Calculated properties

DFT (r2SCAN) predicts that an In atom (bonded to 5 O; 3.47 Å from the defect) at an O vacancy (charge +2; the missing O was bonded to 4 In; nearest metals In at 2.5 Å, In at 2.6 Å, In at 2.7 Å, In at 2.8 Å and Ga at 2.9 Å) in a-InGaO (In:Ga = 3:1) (remark: such values missed their lab check, which had only other elements; a learned potential made the glass) has a ¹¹⁵In C_Q of -144 MHz and a η (EFG) of 0.27.

hybrid DFT (HSE06) predicts that Al at an interstitial site in ZnInGaO4 in R3m, no. 160 (ordered model, charge +3) (remark: its small supercell probably lowers the symmetry) has a distance between Al and its 4th closest O neighbour of 1.93 Å, a spring constant along the line from aluminum to the 4th closest oxygen atom of 2.5 eV/Å², a distance between Al and its 5th closest O neighbour of 2.13 Å, a spring constant along the line from aluminum to the 5th closest oxygen atom of -1.6 eV/Å², a minimum aluminum–zinc separation r_min of 2.52 Å and an Al–Zn stretching force constant for the nearest Zn atom of 5.7 eV/Å².

DFT (LDA) gives antipolar orthorhombic (Pbca) ZrO2 (clamped to the polar phase's (101) plane at +2% biaxial strain, in its own lowest orientation) (remark: not checked against measurements) a smallest pseudocubic lattice constant of 5.014 Å, an intermediate edge length of the pseudocubic cell of 5.117 Å and a longest pseudocubic lattice constant of 5.237 Å.

DFT (r2SCAN) gives crystalline GaAs (F-43m) containing 6.25 Hg_Ga impurities per hundred Ga sites (1.4×10²¹ cm⁻³) (periodic array of neutral dopants, at the undoped r2SCAN lattice, no spin-orbit coupling) (remark: not checked against measurements) an undoped-host L-valley offset EL − Ec of 0.411 eV and a doping-induced change in the conduction valley offset EL − Ec of 0.021 eV.

PBEsol ΔSCF on HSE06 geometries predicts that an O atom (bonded to 2 Si at 1.61 to 1.65 Å with an angle of 145°; 4.0 Å from the defect's centre; 0.4 Å into the amorphous SiO2 from the interface) at interstitial O (charge 0; 2.0 Å into the Si from the interface) in a stack of SiO2/Si(110) stack (remark: atoms' shifts narrowly missed their lab check; one small model of the interface) has a core-level shift (CLS) of O 1s from its mean binding energy inside the pristine (defect-free) amorphous SiO2 of -0.92 eV, an O 1s initial-state shift with respect to the average binding energy in the interior of the amorphous SiO2 without the defect of 0.07 eV and a core-hole relaxation contribution to the O 1s chemical shift vs. the defect-free a-SiO2 interior average of -0.99 eV.

ωB97M-V//ωB97X-D3(BJ) predicts that the gas-phase dissociation MoF5(hmds)⁻ → MoF5 + hmds⁻ (hmds: bis(trimethylsilyl)amido) (remark: not checked against measurements) has an energy of dissociation at 0 K of 3.43 eV.

DFT (r2SCAN) predicts that a Zn atom (bonded to 4 O; 3.32 Å from the defect) at an O vacancy (charge +2; the missing O was bonded to 2 In and 1 Ga; nearest metals Ga at 2.1 Å, In at 2.2 Å, In at 2.3 Å, In at 3.2 Å and Zn at 3.3 Å) in a-In–Ga–Zn–O with cation ratio In:Ga:Zn = 3:1:1 (remark: such values missed their lab check; a learned potential made the glass; includes a lasting rearrangement of the glass) has a ⁶⁷Zn quadrupole coupling constant (C_Q) of 27.5 MHz and a η (EFG) of 0.30.

rev-vdW-DF2//r2SCAN+rVV10 gives initially clean monoclinic WO3(001) with 3.7 O atoms per nm² replaced by S (1.08 nm² cell) a modification-induced vacuum level shift, measured against the potential deep inside the slab of -0.80 eV.

DFT (r2SCAN) gives interphase-boundary diffusion of In along coincidence-matched Rh(111)/O-terminated α-quartz SiO2(0001) (matched at 13:4 surface cells, rotated by 13.9°, SiO2 strained by -1.5% and -1.5%) (remark: this method missed its lab check; an idealized interface) a ΔE_sub of In relative to the most stable In state there of 0.00 eV and an energy of the In_Rh–V_Rh pair relative to the most stable In state there of 0.18 eV.

r2SCAN+rVV10 gives a supported 3-atom Pd cluster on adsorbate-free C54-TiSi2(001) (lowest form found, including any reaction with the surface) (remark: may include a change of the surface itself; it reacts with the surface, and a lower structure may well be missing; the thin slab distorts; the surface is metastable, as it has a lower form) a d_min(Pd-Pd) in the cluster of 2.99 Å, a distance to the nearest surface Si atom of 2.28 Å, a cluster net charge from Bader analysis of -2.51 e, a cluster net spin magnetic moment from Hirshfeld analysis of 0.0 μ_B and a cluster–support adhesion energy, E_adh (gas-phase cluster fixed in the adsorbed geometry as reference, positive for binding) of 14.12 eV.

r2SCAN with HSE06 band edges predicts that Pd at an interstitial site in paratellurite (TeO2) (in the growth that favours it most, with chemical potentials relative to the elements of -0.07 eV for Pd) (remark: a lower state may be missing; not checked against measurements) has a formation energy (charge +2, Fermi level at VBM) of -1.54 eV, a formation energy (charge +1, Fermi level at VBM) of 0.38 eV, a formation energy (charge 0, Fermi level at VBM) of 2.55 eV and a ΔHf (EF = E_VBM + Eg/2) of 2.47 eV.

hybrid DFT (HSE06) gives an Ir-for-Al substitution in wurtzite AlN (charge +1, spin 1/2, about C1 symmetry, nucleus: Al with 4 N at 1.87 to 1.92 Å, 3.17 Å from the atom with the most spin) (remark: the isotropic part lacks core polarization) a ²⁷Al principal hyperfine constant Aii (smallest in magnitude) of 17.8 MHz, an intermediate-magnitude principal component of A(²⁷Al) of 18.1 MHz and an aluminum-27 A-tensor principal value with the largest magnitude of 21.7 MHz.

hybrid DFT (HSE06) gives a Sc-for-Hf substitution adjacent to Cu at an interstitial site in monoclinic HfO2 in P2_1/c, no. 14 (charge +1, spin 1/2, about C1 symmetry, nucleus: O with 1 Cu at 1.91 Å, 2 Hf at 2.11 to 2.18 Å and 1 Sc at 2.21 Å, 1.91 Å from the atom with the most spin) a Fermi contact hyperfine coupling a_iso of ¹⁷O of -41.8 MHz, a uniaxial hyperfine constant b of the oxygen-17 nucleus (A∥ = a + 2b) of -15.6 MHz, a ¹⁷O quadrupole coupling constant of -3.40 MHz, a quadrupole asymmetry parameter of 0.63, a spin density integrated over the atom's Voronoi cell of 0.087 electrons and a s contribution to the site's PAW-sphere spin magnetisation of 0.005 electrons.

r2SCAN on r2SCAN+rVV10 geometries gives a Si atom (bonded to 3 Cl, and to N of the surface) of intact adsorbed Si2Cl6 on distorted cubic TaN(100) without adsorbates (coverage 0.65 per nm²) (remark: the thin slab distorts; the surface is metastable, as it has a lower form; partly dissociated, with a bond stretched by over 18%) a net Bader charge of the silicon atom in the ground state of 1.43 e, a Q_Bader of Si (final state, incl. core-hole charge) of 1.05 e and a Bader electrons gained by the adsorbate upon core-hole creation (overestimates the charge transfer) of 1.07.

r2SCAN+rVV10 gives an unsupported (010) thin film of β-phase (C2/m) Ga2O3 with a thickness of 10 cation layers (indexed on a 12.2 × 3.0 × 5.8 Å cell, with 3 NH3 taken up on each face per 69 Å² cell) (remark: not checked against measurements) a mean surface M–(μ_3-O) bond distance of 1.90 Å, a mean Bader charge qB of μ_3-O at the surface of -1.29 e, a mean OH–cation bond distance for surface OH with 1 cation neighbour of 1.93 Å, an average Bader charge on surface OH species coordinated to 1 metal atom of -0.71 e, an average bond length of surface OH bridging 2 metal atoms of 2.02 Å and an average Bader charge of surface OH bonded to 2 cations of -0.66 e.

r2SCAN molecular dynamics predicts that one impact of a neutral 50 eV Ar atom on α-quartz SiO2(0001) with 9.7 geminal silanols per nm², after 9.7 exchanges per nm² of OH for Cl (incident along the normal, aimed at a point 0.1 Å from the highest Si atom, on a line that passes 1.31 Å from Cl 1.5 Å above the top and 0.10 Å from Si at the top, slab at 0 K, depths below the host's highest atom, negative above it) (remark: one trajectory, not a mean) has a kinetic energy (KE) of the substrate atoms at a simulation time of 28.1 fs of 15.68 eV, a kinetic energy (KE) of the substrate atoms at a simulation time of 30.6 fs of 19.20 eV, a kinetic energy (KE) of the substrate atoms at a simulation time of 51.4 fs of 21.43 eV, a kinetic energy (KE) of the substrate atoms at a simulation time of 96.8 fs of 19.16 eV, a kinetic energy (KE) of the substrate atoms at a simulation time of 119.3 fs of 19.60 eV and a kinetic energy (KE) of the substrate atoms at a simulation time of 166.5 fs of 19.08 eV.

r2SCAN on HSE06 geometries gives F on N's site next to F on N's site in wurtzite GaN in P63mc (charge +1, spin 1/2, about C1 symmetry) (remark: this charge is never the stable one) a combined contribution of all fluorine atoms to the net spin magnetisation of 0.03 electrons, a combined contribution of all gallium atoms to the net spin magnetisation of 0.61 electrons and a combined contribution of all nitrogen atoms to the net spin magnetisation of 0.36 electrons.

DFT (r2SCAN) predicts that interstitially incorporated C close to where the Al2O3 film meets the 4H-SiC(0001) substrate (3.6 Å into the 4H-SiC from interface 2, the C face, (000-1), of 4H-SiC against Al2O3, bonded to 1 C + 3 Si at charge +2, bonded to 1 C + 3 Si at charge -2, Fermi level at the VBM of 4H-SiC, against graphite) (remark: one site in one model; includes a wider rearrangement of the stack; not converged with the cell's size; not checked against measurements) has an E_f (q = +1) of 2.99 eV and an E_f (q = -2) of 7.07 eV.

RPBE//r2SCAN+rVV10 gives the reaction Zr* + 4 F* + 3 CH3SH(g) → Zr vacancy + ZrF(SCH3)3(g) + 3 HF(g) at a top Zr atom (originally bonded to 6 F; already out on the surface, 6.4 Å from its lattice site) on F-covered monoclinic ZrO2(-111), 18.0 F atoms/nm² (in a rebuilt form of the surface, 1.33 nm² cell) (remark: r2SCAN+rVV10 missed its lab check on which materials etch; the surface has many rebuilt forms, and lower ones may exist; the surface is metastable, as it has a lower form) an overall reaction energy per removed atom of 3.87 eV.

r2SCAN+rVV10 gives EtSH adsorbed on Si(111), with one F on each top Si atom (coverage 0.87 per nm², intact) (remark: an idealized termination) a closest nonbonded contact between adsorbate S and surface F of 2.85 Å.

r2SCAN+rVV10 gives the etch step *YF + *O + HF(g) + HF(g) → *YF-F + *O-H + HF(g) (HF splitting its H-F bond over YF and O, with a second HF as the proton's relay) on fluorinated bixbyite Y2O3(111), with 3.1 bridging F per nm² (at a site with one Y that starts bonded to O at 2.21, O at 2.27, O at 2.30, O at 2.32, O at 2.34 and F at 2.40 Å, 1.94 nm² cell) a product Y-F bond length (new bond) of 2.16 Å and a product O-H bond length (new bond) of 1.00 Å.

HSE06 on r2SCAN geometries predicts that V-substituted β-Ga2O3 (C2/m, V on Ga sites, V/(V+Ga) = 8.33 at.%, 3.2×10²¹ cm⁻³) (periodic array of neutral dopants, site beside 6 O, at the undoped r2SCAN lattice, no spin-orbit coupling) (remark: not checked against measurements) has a net magnetic moment per dopant of 2 μ_B, a magnetisation projected onto the V atom of 1.86 μ_B and a mag. moment on the atoms bonded to V of -0.03 μ_B.

rev-vdW-DF2//r2SCAN+rVV10 gives RuCp2 adsorbed on fluorinated rutile GeO2(110), with 5.6 terminal F and 5.6 bridging F per nm² (coverage 0.93 per nm², intact) (remark: not checked against measurements; the gap nearly closes, so it's sensitive to the cell and method; depends on the slab's thickness) an adsorption energy, negative when adsorption is favourable of -1.05 eV.

PBEsol ΔSCF on HSE06 geometries gives an O atom (bonded to 1 Si at 1.61 Å and 1 Hf at 1.99 Å with an angle of 133°; 3.3 Å from the defect's centre; 0.7 Å into the amorphous SiO2 from the interface) at interstitial H (charge -1; 2.3 Å into the amorphous SiO2 from the interface) in a stack of a-HfO2 on a-SiO2 (remark: atoms' shifts narrowly missed their lab check; one small model of the interface) an O 1s core-level shift relative to the same atom in the defect-free structure of -0.45 eV, an O 1s core-level shift in the initial-state approximation, with respect to the same atom in the absence of the defect of -0.43 eV and an O 1s ΔBE, final-state part (with defect minus without, same atom) of -0.02 eV.

DFT (r2SCAN) predicts that vacancy-assisted Au migration in Ru2Al3 in I4/mmm, no. 139 (on Ru's site, paired with a vacancy of Ru, rich limits set by the pure elements or spontaneous vacancies, ignoring other compounds) (remark: this method missed its lab check; an upper bound; diffusion in real samples may be far faster) has an Ea for diffusion, equilibrium cv, Ru-rich of 5.81 eV and an Ea for diffusion, equilibrium cv, Al-rich of 3.90 eV.

RPBE predicts that V solute at the (11-21)[1-100] symmetrical tilt grain boundary in hcp Ru (one solute atom per 0.84 nm²) (remark: only its sign in r2SCAN was checked against measurements) has a change in Griffith work of interfacial separation per solute atom (Rice-Wang, negative if embrittling), solute at the energetically preferred site on either fracture surface of -0.06 eV.

HISS predicts that the As–vacancy pair in C in Fd-3m, no. 227 (net spin 1 μB at charge 0 and 0 μB at charge -1) (remark: such values missed their lab check) has a spectral width of the emission at T = 0 K (e⁻ capture, initial q = 0) of 0.25 eV.

hybrid DFT (HSE06) gives In interstitial near the amorphous HfO2/amorphous In3GaZn2O8 interface (1.0 Å into the amorphous HfO2 from interface 1, bonded to 4 O at charge +3, bonded to 1 In + 3 O at charge +1) (remark: one site in one model) a net spin magnetic moment in charge state +2 of 1 μ_B, a shortest bond length of the In atom, to O, charge state +2 of 2.019 Å, an IAO-based partial atomic charge on In at total charge +2 of 0.86 e and a largest atomic Hirshfeld spin population, on In, charge state +2 of 0.39 μ_B.

DD-RSH-CAM gives a Mn-for-B substitution in Al7BN8 in Cm, no. 8 (an ordered alloy) (remark: less sure for a partly filled d or f shell; a charge may not be stable; the carriers may be the host's own; this method missed its lab check) a (3-/-) level relative to the valence band maximum of 5.81 eV and a (3-/-) level's depth below the conduction band minimum of 0.08 eV.

r2SCAN+rVV10//rev-vdW-DF2 gives the reaction CH3OH* → CH3O* + H* on Mo(321) precovered with 2.7 CH2CHCH2 per nm² (1.11 nm² cell) (remark: the same calculation in rev-vdW-DF2 missed its lab check on clean surfaces' barriers; the layer rearranges into a higher form than its reference, and a lower one may exist) a reverse reaction barrier with respect to separately adsorbed products of 2.06 eV.

optB88-vdW//rev-vdW-DF2 gives the reaction Al(N(CH3)2)3* → Al(N(CH3)2)2* + N(CH3)2* on Al-terminated θ-CuAl2(001) precovered with 3.8 N(CH3)2 per nm² (1.83 nm² cell) (remark: the same calculation in rev-vdW-DF2 missed its lab check on clean surfaces' barriers; the surface itself rearranges; the layer rearranges into a higher form than its reference, and a lower one may exist) an energy barrier for the surface reaction from the adsorbed initial state of 0.96 eV, a transition-state energy referenced to the vapour-phase reactant of -0.20 eV and a difference in gas-referenced transition-state energy between the covered and clean surfaces (covered − clean) of 1.76 eV.

DFT (r2SCAN) predicts that magnesium-doped AlAs (F-43m) with a dopant concentration of 6.8×10²⁰ atoms/cm³ (3.12% of the aluminum replaced) (periodic array of neutral dopants, at the undoped r2SCAN lattice, no spin-orbit coupling) (remark: not checked against measurements) has a band velocity at the Fermi surface normalized to the undoped band's (corrected for the dopant array's band folding) of 0.95, a Bloch spectral weight of the unfolded band at the Fermi level EF of 84 %, a projection of the band onto Mg atoms at the Fermi surface of 1.1 % and a projection of the pristine host band onto the atom the dopant replaces, at the Fermi surface of 0.5 %.